{"formula": "CaRhCoP2", "sg": "I-4m2", "xc": "BLYP", "magnetization M [μB/atom]": 0.11}